Computed values

| crystal | space group | case | method | remark | density of electronic states g(E) within roughly 0.4 eV on either side of the Fermi level [states/eV per atom] |
|---|---|---|---|---|---|
| InAgScY | F-43m | Ag(In)^0 center, 32-atom simulation cell | HSE | - | 0.521 |
| CdAg2GeSe3Te | Amm2 | - | LDA | - | 0.302 |
| Ir3Ba2O9 | I23 | Y(Ba) center, 1/4 substitution | LDA | - | 0.640 |
| SrPd2Al | R-3m | La substituting for Sr, 1 in 8 | r²SCAN | - | 0.428 |
| PtTiSc | P-62m | - | r2SCAN+D3(BJ) | - | 0.774 |
| Hf3Pt2PdZnIn2 | Cm | neutral Zn-on-Hf antisite (13-fold site), 27-atom cell | HISS | doubtful: a label or description may not fit the structure that was computed | 0.309 |
| InAu2Ca | P6_3/mmc | Ga(In) center, 1/8 substitution | HSE | - | 0.316 |
| Rh2CaBaGe2 | P4mm | Sb(Ge) center (site 2 of 2), 1/8 substitution | AM05 | doubtful: the average over energy may be far from the value at the Fermi level itself, and can even change the other way | 0.546 |
| Al5NiCoRu3 | P4mm | N(i)^0 center, 40-atom simulation cell | r²SCAN | - | 0.426 |
| HgCu2GeSe2Te2 | C2 | - | r2SCAN+SOC | doubtful: the average over energy may be far from the value at the Fermi level itself, and can even change the other way | 0.096 |
| SnSi3 | C2/m | neutral Sn-on-Si antisite (site 2 of 3), 32-atom cell | r²SCAN | - | 0.141 |
| Ta5Al3C | P-31m | In substituting for Al, 1 in 18 | HSE | - | 0.283 |